With transition-state theory on optB88-vdW//r2SCAN+rVV10, we obtain for tris(dimethylamino)silane adsorbed on a full inhibitor layer of aniline (bound by aniline → C6H6N* + ½ H2; 5.4 per nm²) on clean copper (111) surface (lateral cell area: 1.48 nm²) (remark: not checked against measurements; with estimated vibrations) a base-10 logarithm of the rate constant for desorption of the intact molecule in s⁻¹ at 150 °C of 12.3.